## low-density a-InGaZnO4 (ρ = 5.24 g/cm³), In atom (bonded to 5 O at 2.02 to 2.37 Å), quenched structure 5, no defects
r²SCAN with semicore states results
remark: such values missed their lab check, which had only other elements; a learned potential made the glass
indium-115 quadrupolar coupling C_Q: -292 MHz